First-principles data

compound	theory	remark	result
Pm-3m TiIr3 (100) on a Fm-3m Cu (100) substrate	r2SCAN+rVV10	-	work of interfacial separation 3.96 J/m2; minimum atom–atom distance between film and substrate 2.43 Å; work function of TiIr3 minus that of Cu 0.646 eV
P4/mmm NbIr (110) on a F-43m InP (110) substrate	r2SCAN+rVV10	this method failed a lab check: work of separation	work of interfacial separation 3.01 J/m2
Fm-3m Cu (100) on a C2/m Al2O3 (100) substrate	r2SCAN+rVV10	-	minimum atom–atom distance between film and substrate 2.48 Å; interface dipole 0.758 eV
InAlAs2 (001)–ZrSi interface	r2SCAN	-	areal energy density of the interface 0.560 J/m2
F-43m Li2AgSb (110) on top of F-43m CdTe (110)	r2SCAN+rVV10 with HSE06 band edges	-	hole barrier from Li2AgSb into CdTe 1.75 eV; electron barrier from CdTe into Li2AgSb 1.12 eV
HfSi on amorphous HfO2	r2SCAN	a learned potential made the glass	work function Φ of the detached electrode 3.59 eV; work of separation W_sep without relaxation 2.55 J/m2
C2/m ZnV2O6 (001) on a F-43m SiGe (110) substrate	r2SCAN+rVV10	-	work of interfacial separation 0.790 J/m2; minimum atom–atom distance between film and substrate 1.71 Å; interface dipole -0.205 eV
P63/mmc Tc(0001) on R-3c AlF3(0001)	r2SCAN+rVV10 with HSE06 band edges	this method failed a lab check: a barrier's change between two metals on one substrate	electron Schottky barrier 4.30 eV; hole Schottky barrier 6.44 eV